RP-structured Sr$_4$Ti$_3$O$_{10}$, (001) film at -0.5% biaxial strain, space group Cmce, the ideal Ruddlesden-Popper cell's axes a ≤ b, single domain at 0 K and fixed strain; r2SCAN+rVV10 with PBEsol's Born charges and ε∞ (remark: this method missed its lab check); large-signal out-of-plane permittivity over ±1 MV/cm 40.0; out-of-plane ΔP at 1 MV/cm 3.45 μC/cm2; stored energy density U (E = 1 MV/cm, out of plane) 1.72 J/cm³
Be-alloyed rock-salt MgO containing 2 Be in place of Mg per 16 formula units, one quasi-random cell, (001) film at +2% biaxial strain, space group P1, pseudocubic axes a ≤ b, single domain at 0 K and fixed strain; DFT (PBEsol) (remark: not checked against measurements; r2SCAN+rVV10 misses the rise in permittivity seen in real (Be,Mg)O films); large-signal out-of-plane permittivity over ±1 MV/cm 8.85; out-of-plane induced polarization at 1 MV/cm (stiffer sense) 0.69 μC/cm2; out-of-plane W$_{st}$ at 1 MV/cm (stiffer field polarity) 0.35 J/cm³
RP-structured Sr$_2$TiO$_4$, (001) film at +2% biaxial strain, space group I4/mmm, the ideal Ruddlesden-Popper cell's axes a ≤ b, single domain at 0 K and fixed strain; r2SCAN+rVV10 with PBEsol's Born charges and ε∞ (remark: this method missed its lab check; functionals disagree on whether it's polar); large-signal out-of-plane permittivity over ±1 MV/cm 17.2; out-of-plane ΔP at 1 MV/cm 1.44 μC/cm2; stored energy density U (E = 1 MV/cm, out of plane) 0.72 J/cm³
perovskite-phase SrHfO$_3$ with Hf and O vacancies (1 and 2, respectively, per 8 formula units), lowest arrangement found, stress-free, space group P1, pseudocubic axes a ≤ b ≤ c, single domain at 0 K and fixed strain; DFT (PBEsol) (remark: not checked against measurements); relative permittivity ε$_r$ in the b direction from the D–E chord between ±1 MV/cm 26.9; polarisation response to a 1 MV/cm field along b, in the less polarisable sense 2.28 μC/cm2; energy storage density at 1 MV/cm along b, in the stiffer direction 1.13 J/cm³; field-induced polarization at 1 MV/cm along b in the softer sense 2.31 μC/cm2; volumetric capacitive energy density at 1 MV cm⁻¹ along b, for the field sign giving the larger induced polarization 1.16 J/cm³
RP-structured Sr$_3$Ti$_2$O$_7$, (001) film clamped to the lattice of SrMoO3, space group Cmc21, the ideal Ruddlesden-Popper cell's axes a ≤ b, single domain at 0 K and fixed strain; DFT (PBEsol) (remark: the same calculation in r2SCAN+rVV10 missed its lab check; functionals give different space groups; the cell is polar, so this may be a frozen ferroelectric's response); large-signal out-of-plane permittivity over ±1 MV/cm 25.2; out-of-plane ΔP at 1 MV/cm 2.14 μC/cm2; stored energy density U (E = 1 MV/cm, out of plane) 1.07 J/cm³
rutile-structured TiO$_2$ with Ti-site Hf substitution (1 in 8 f.u.), (110) film at -2% biaxial strain, space group C2/m, the ideal rutile cell's axes a ≤ b, single domain at 0 K and fixed strain; DFT (PBEsol) (remark: the same calculation in r2SCAN+rVV10 missed its lab check; for one orientation of the dopants; seems to include a switch that may be irreversible; undoped rutile TiO2 comes out much too soft); large-signal out-of-plane permittivity over ±1 MV/cm 278; out-of-plane ΔP at 1 MV/cm 24.54 μC/cm2; stored energy density U (E = 1 MV/cm, out of plane) 9.86 J/cm³
anatase TiO$_2$ co-doped with 1 Be on Ti and 2 F on O sites per 16 formula units, lowest arrangement found, stress-free, space group P1, the ideal anatase cell's axes a ≤ b, single domain at 0 K and fixed strain; r2SCAN+rVV10 with PBEsol's Born charges and ε∞ (remark: this method missed its lab check; the cell is polar, so this may be a frozen ferroelectric's response); relative permittivity ε$_r$ in the b direction from the D–E chord between ±1 MV/cm 54.8; polarisation response to a 1 MV/cm field along b, in the less polarisable sense 4.76 μC/cm2; energy storage density at 1 MV/cm along b, in the stiffer direction 2.36 J/cm³; field-induced polarization at 1 MV/cm along b in the softer sense 4.77 μC/cm2; volumetric capacitive energy density at 1 MV cm⁻¹ along b, for the field sign giving the larger induced polarization 2.38 J/cm³
(Sc, Ta) co-doped anatase TiO$_2$ (2 Sc_Ti + 2 Ta_Ti in 8 f.u.), lowest arrangement found, stress-free, space group P-1, the ideal anatase cell's axes a ≤ b, single domain at 0 K and fixed strain; DFT (PBEsol) (remark: the same calculation in r2SCAN+rVV10 missed its lab check); effective dielectric constant along the a axis over a ±1 MV/cm field range 53.3; induced polarization P$_{ind}$ (1 MV/cm, E ∥ a) 4.63 μC/cm2; energy-storage density W at E = 1 MV/cm (E ∥ a) 2.28 J/cm³
8-formula-unit perovskite SrHfO$_3$ cell containing 1 Sc and 1 Nb in place of Hf atoms, lowest arrangement found, stress-free, space group P-1, pseudocubic axes a ≤ b ≤ c, single domain at 0 K and fixed strain; DFT-LDA (remark: not checked against measurements); relative permittivity ε$_r$ in the b direction from the D–E chord between ±1 MV/cm 32.8; P(1 MV/cm) − P(0) along b 2.82 μC/cm2; b-axis energy storage density (ESD) at 1 MV/cm 1.41 J/cm³
TiO$_2$ (anatase), (001) film clamped to the lattice of SrVO3, space group I41/amd, the ideal anatase cell's axes a ≤ b, single domain at 0 K and fixed strain; r2SCAN+rVV10 with PBEsol's Born charges and ε∞ (remark: this method missed its lab check); large-signal out-of-plane permittivity over ±1 MV/cm 27.3; out-of-plane ΔP at 1 MV/cm 2.33 μC/cm2; stored energy density U (E = 1 MV/cm, out of plane) 1.17 J/cm³
rutile TiO2 with 1 Mg for Ti and 2 interstitial H in 16 formula units, lowest arrangement found, stress-free, space group P-1, the ideal rutile cell's axes a ≤ b, single domain at 0 K and fixed strain; DFT-LDA (remark: the same calculation in r2SCAN+rVV10 missed its lab check; the rutile cell can't hold a distortion that may lower it; functionals disagree on whether it's polar; undoped rutile TiO2 comes out much too soft); ΔD/(ε$_0$ ΔE) along c between E = ±1 MV/cm 183; induced polarization ΔP$_c$ (E ∥ c, 1 MV/cm) 16.12 μC/cm2; energy-storage density W at E = 1 MV/cm (E ∥ c) 7.52 J/cm³
anatase TiO2 with 1 Al for Ti and 1 V for Ti in 16 formula units, lowest arrangement found, stress-free, space group P1, the ideal anatase cell's axes a ≤ b, single domain at 0 K and fixed strain; r2SCAN+rVV10 with PBEsol's Born charges and ε∞ (remark: this method missed its lab check; the cell is polar, so this may be a frozen ferroelectric's response); effective dielectric constant along the a axis over a ±1 MV/cm field range 51.1; ΔP$_a$ at E = 1 MV/cm (stiffer polarity) 4.24 μC/cm2; energy storage density at 1 MV/cm along the a axis, in the stiffer sense 2.10 J/cm³; a-axis polarisation induced by a field of 1 MV/cm in the more polarisable sense 4.63 μC/cm2; energy stored per unit volume at 1 MV/cm along a, in the more easily polarised sense 2.37 J/cm³
anatase-type TiO$_2$ containing 1 oxygen vacancy and 2 Ti-site La for every 24 formula units, lowest arrangement found, stress-free, space group Pmm2, the ideal anatase cell's axes a ≤ b, single domain at 0 K and fixed strain; DFT (PBEsol) (remark: the same calculation in r2SCAN+rVV10 missed its lab check; the anatase cell is partly reconstructed; the cell is polar, so this may be a frozen ferroelectric's response); effective dielectric constant along the a axis over a ±1 MV/cm field range 66.5; induced polarization P$_{ind}$ (1 MV/cm, E ∥ a) 5.80 μC/cm2; energy-storage density W at E = 1 MV/cm (E ∥ a) 2.88 J/cm³
anatase-type TiO$_2$ containing 1 oxygen vacancy and 2 Ti-site Er for every 12 formula units, lowest arrangement found, stress-free, space group P1, the ideal anatase cell's axes a ≤ b, single domain at 0 K and fixed strain; DFT-LDA (remark: the same calculation in r2SCAN+rVV10 missed its lab check); effective dielectric constant along the a axis over a ±1 MV/cm field range 45.8; ΔP$_a$ at E = 1 MV/cm (stiffer polarity) 3.62 μC/cm2; energy storage density at 1 MV/cm along the a axis, in the stiffer sense 1.76 J/cm³; a-axis polarisation induced by a field of 1 MV/cm in the more polarisable sense 4.31 μC/cm2; energy stored per unit volume at 1 MV/cm along a, in the more easily polarised sense 2.21 J/cm³
perovskite SrTiO3 with 3 Ba for Sr in 4 formula units, lowest arrangement found, (110) film at +2% biaxial strain, space group Pm, pseudocubic axes a ≤ b, single domain at 0 K and fixed strain; DFT-LDA (remark: the same calculation in r2SCAN+rVV10 missed its lab check; for one orientation of the dopants; seems to include a switch that may be irreversible; the cell is polar, so this may be a frozen ferroelectric's response; omits the quantum motion that keeps real SrTiO3 non-polar); large-signal out-of-plane permittivity over ±1 MV/cm 302; out-of-plane ΔP at 1 MV/cm 26.67 μC/cm2; stored energy density U (E = 1 MV/cm, out of plane) 10.85 J/cm³
perovskite SrTiO3 with 2 Al for Ti and 1 O vacancy in 8 formula units, lowest arrangement found, stress-free, space group Amm2, pseudocubic axes a ≤ b ≤ c, single domain at 0 K and fixed strain; DFT (PBEsol) (remark: the same calculation in r2SCAN+rVV10 missed its lab check; the cell is polar, so this may be a frozen ferroelectric's response; omits the quantum motion that keeps real SrTiO3 non-polar); ΔD/(ε$_0$ ΔE) along c between E = ±1 MV/cm 179; induced polarization ΔP$_c$ (E ∥ c, 1 MV/cm) 15.80 μC/cm2; energy-storage density W at E = 1 MV/cm (E ∥ c) 4.50 J/cm³
coherent rutile TiO$_2$/SiO$_2$ multilayer with periodic (101) stacking, 2 and 2 cation planes in turn, stress-free, space group P21/c, the ideal rutile cell's axes, single domain at 0 K and fixed strain; r2SCAN+rVV10 with PBEsol's Born charges and ε∞ (remark: this method missed its lab check; undoped rutile TiO2 comes out much too soft); relative permittivity perpendicular to the layers, evaluated between ±1 MV/cm 23.9; dielectric polarisation induced along the layer normal by a 1 MV cm⁻¹ field 2.03 μC/cm2; dielectric energy density under a field of 1 MV/cm applied normal to the layers 1.01 J/cm³
TiO$_2$ in the rutile structure with In on 2 of the Ti sites and Li on 2 of the interstitial sites in 8 formula units, lowest arrangement found, stress-free, space group C2, the ideal rutile cell's axes a ≤ b, single domain at 0 K and fixed strain; r2SCAN+rVV10 with PBEsol's Born charges and ε∞ (remark: this method missed its lab check; the cell is polar, so this may be a frozen ferroelectric's response; undoped rutile TiO2 comes out much too soft); ΔD/(ε$_0$ ΔE) along c between E = ±1 MV/cm 81.4; P(1 MV/cm) − P(0) along c in the stiffer sense 6.43 μC/cm2; energy storage density at 1 MV/cm in the stiffer direction along the c axis 3.12 J/cm³; P(1 MV/cm) − P(0) along c in the softer sense 7.81 μC/cm2; dielectric energy storage density at 1 MV/cm along the more polarizable of the +c and −c directions 4.01 J/cm³
oxygen-deficient La-doped rutile TiO$_2$ (2 Ti-site La and 1 O vacancy in 8 f.u.), lowest arrangement found, (110) film clamped to the lattice of SnO2, space group P1, the ideal rutile cell's axes a ≤ b, single domain at 0 K and fixed strain; DFT-LDA (remark: the same calculation in r2SCAN+rVV10 missed its lab check; the rutile cell is probably only metastable; the rutile cell is partly reconstructed; functionals disagree on how polar it is; for one orientation of the dopants; undoped rutile TiO2 comes out much too soft); large-signal out-of-plane permittivity over ±1 MV/cm 16.1; out-of-plane ΔP at 1 MV/cm 1.34 μC/cm2; stored energy density U (E = 1 MV/cm, out of plane) 0.67 J/cm³
Ruddlesden-Popper Sr$_2$TiO$_4$ with 1 Sr replaced by La and 1 Ti replaced by Sc per 4 formula units, lowest arrangement found, stress-free, space group P1, the ideal Ruddlesden-Popper cell's axes a ≤ b, single domain at 0 K and fixed strain; DFT-LDA (remark: the same calculation in r2SCAN+rVV10 missed its lab check; the cell is polar, so this may be a frozen ferroelectric's response); relative permittivity ε$_r$ in the b direction from the D–E chord between ±1 MV/cm 58.2; polarisation response to a 1 MV/cm field along b, in the less polarisable sense 5.05 μC/cm2; energy storage density at 1 MV/cm along b, in the stiffer direction 2.40 J/cm³; field-induced polarization at 1 MV/cm along b in the softer sense 5.07 μC/cm2; volumetric capacitive energy density at 1 MV cm⁻¹ along b, for the field sign giving the larger induced polarization 2.43 J/cm³
(Sc + Sb)-doped rutile TiO$_2$ (8-f.u. cell, Ti sites substituted with 1 Sc and 1 Sb), lowest arrangement found, stress-free, space group C2/m, the ideal rutile cell's axes a ≤ b, single domain at 0 K and fixed strain; DFT-LDA (remark: the same calculation in r2SCAN+rVV10 missed its lab check; undoped rutile TiO2 comes out much too soft); ΔD/(ε$_0$ ΔE) along c between E = ±1 MV/cm 140; induced polarization ΔP$_c$ (E ∥ c, 1 MV/cm) 12.33 μC/cm2; energy-storage density W at E = 1 MV/cm (E ∥ c) 5.69 J/cm³
perovskite LaScO3, (001) film at +2% biaxial strain, space group P21/m, pseudocubic axes a ≤ b, single domain at 0 K and fixed strain; DFT-LDA (remark: not checked against measurements); large-signal out-of-plane permittivity over ±1 MV/cm 28.1; out-of-plane ΔP at 1 MV/cm 2.40 μC/cm2; stored energy density U (E = 1 MV/cm, out of plane) 1.20 J/cm³
rutile-structured TiO$_2$ with Ti-site Si substitution (4 in 8 f.u.), one quasi-random cell, stress-free, space group Cm, the ideal rutile cell's axes a ≤ b, single domain at 0 K and fixed strain; DFT (PBEsol) (remark: the same calculation in r2SCAN+rVV10 missed its lab check; the cell is polar, so this may be a frozen ferroelectric's response; undoped rutile TiO2 comes out much too soft); relative permittivity ε$_r$ in the b direction from the D–E chord between ±1 MV/cm 36.4; polarisation response to a 1 MV/cm field along b, in the less polarisable sense 3.11 μC/cm2; energy storage density at 1 MV/cm along b, in the stiffer direction 1.54 J/cm³; field-induced polarization at 1 MV/cm along b in the softer sense 3.16 μC/cm2; volumetric capacitive energy density at 1 MV cm⁻¹ along b, for the field sign giving the larger induced polarization 1.58 J/cm³
perovskite-structured SrTiO$_3$, (110) film at -3% biaxial strain, space group Imm2, pseudocubic axes a ≤ b, single domain at 0 K and fixed strain; r2SCAN+rVV10 with PBEsol's Born charges and ε∞ (remark: this method missed its lab check; functionals disagree on whether it's polar; seems to include a switch that may be irreversible; the cell is polar, so this may be a frozen ferroelectric's response; omits the quantum motion that keeps real SrTiO3 non-polar); large-signal out-of-plane permittivity over ±1 MV/cm 253; out-of-plane induced polarization at 1 MV/cm (stiffer sense) 14.03 μC/cm2; out-of-plane W$_{st}$ at 1 MV/cm (stiffer field polarity) 5.24 J/cm³
perovskite-structured SrZrO$_3$, (001) film at +2% biaxial strain, space group Pnma, pseudocubic axes a ≤ b, single domain at 0 K and fixed strain; DFT (PBEsol) (remark: not checked against measurements); large-signal out-of-plane permittivity over ±1 MV/cm 34.6; out-of-plane ΔP at 1 MV/cm 2.97 μC/cm2; stored energy density U (E = 1 MV/cm, out of plane) 1.49 J/cm³
RP-structured Ba$_4$Hf$_3$O$_{10}$, stress-free, space group I4/mmm, the ideal Ruddlesden-Popper cell's axes a ≤ b, single domain at 0 K and fixed strain; DFT-LDA (remark: not checked against measurements; its symmetry isn't settled); relative permittivity ε$_r$ in the b direction from the D–E chord between ±1 MV/cm 40.9; P(1 MV/cm) − P(0) along b 3.53 μC/cm2; b-axis energy storage density (ESD) at 1 MV/cm 1.76 J/cm³
Ca-alloyed SrTiO$_3$ perovskite with 4 Ca on the Sr sublattice per 8 formula units, one quasi-random cell, (110) film at 0% biaxial strain, space group Pm, pseudocubic axes a ≤ b, single domain at 0 K and fixed strain; DFT (PBEsol) (remark: the same calculation in r2SCAN+rVV10 missed its lab check; the perovskite cell's tilts and polarity may come from its cation order; for one orientation of the dopants; the cell is polar, so this may be a frozen ferroelectric's response; omits the quantum motion that keeps real SrTiO3 non-polar); large-signal out-of-plane permittivity over ±1 MV/cm 130; out-of-plane induced polarization at 1 MV/cm (stiffer sense) 10.17 μC/cm2; out-of-plane W$_{st}$ at 1 MV/cm (stiffer field polarity) 4.17 J/cm³
anatase TiO2 with 5 Ge for Ti in 8 formula units, one quasi-random cell, stress-free, space group P2, the ideal anatase cell's axes a ≤ b, single domain at 0 K and fixed strain; DFT (PBEsol) (remark: the same calculation in r2SCAN+rVV10 missed its lab check); relative permittivity ε$_r$ in the b direction from the D–E chord between ±1 MV/cm 19.5; P(1 MV/cm) − P(0) along b 1.64 μC/cm2; b-axis energy storage density (ESD) at 1 MV/cm 0.82 J/cm³
rutile-structured TiO$_2$ with Ti-site Sn substitution (1 in 8 f.u.), (001) film at 0% biaxial strain, space group C2/m, the ideal rutile cell's axes a ≤ b, single domain at 0 K and fixed strain; DFT (PBEsol) (remark: the same calculation in r2SCAN+rVV10 missed its lab check; undoped rutile TiO2 comes out much too soft); large-signal out-of-plane permittivity over ±1 MV/cm 215; out-of-plane ΔP at 1 MV/cm 18.92 μC/cm2; stored energy density U (E = 1 MV/cm, out of plane) 8.20 J/cm³
coherent rutile TiO$_2$/SnO$_2$ multilayer with periodic (001) stacking, 7 and 1 cation planes in turn, stress-free, space group Pmna, the ideal rutile cell's axes a ≤ b, single domain at 0 K and fixed strain; DFT (PBEsol) (remark: the same calculation in r2SCAN+rVV10 missed its lab check; undoped rutile TiO2 comes out much too soft); relative permittivity perpendicular to the layers, evaluated between ±1 MV/cm 206; dielectric polarisation induced along the layer normal by a 1 MV cm⁻¹ field 18.15 μC/cm2; dielectric energy density under a field of 1 MV/cm applied normal to the layers 8.16 J/cm³
oxygen-deficient Al-doped rutile TiO$_2$ (2 Ti-site Al and 1 O vacancy in 8 f.u.), lowest arrangement found, (110) film at +1% biaxial strain, space group Cm, the ideal rutile cell's axes a ≤ b, single domain at 0 K and fixed strain; DFT (PBEsol) (remark: the same calculation in r2SCAN+rVV10 missed its lab check; undoped rutile TiO2 comes out much too soft); large-signal out-of-plane permittivity over ±1 MV/cm 33.3; out-of-plane induced polarization at 1 MV/cm (stiffer sense) 2.65 μC/cm2; out-of-plane W$_{st}$ at 1 MV/cm (stiffer field polarity) 1.30 J/cm³
perovskite SrTiO3 with 1 In for Ti and 1 interstitial H in 4 formula units, lowest arrangement found, stress-free, space group P1, pseudocubic axes a ≤ b ≤ c, single domain at 0 K and fixed strain; DFT-LDA (remark: the same calculation in r2SCAN+rVV10 missed its lab check; the cell is polar, so this may be a frozen ferroelectric's response; omits the quantum motion that keeps real SrTiO3 non-polar); relative permittivity ε$_r$ in the b direction from the D–E chord between ±1 MV/cm 89.2; polarisation response to a 1 MV/cm field along b, in the less polarisable sense 7.57 μC/cm2; energy storage density at 1 MV/cm along b, in the stiffer direction 3.33 J/cm³; field-induced polarization at 1 MV/cm along b in the softer sense 8.06 μC/cm2; volumetric capacitive energy density at 1 MV cm⁻¹ along b, for the field sign giving the larger induced polarization 3.56 J/cm³